perovskite CaCrO3
functional: r2SCAN meta-GGA
net magnetic moment μ: 0.00 Bohr magnetons per atom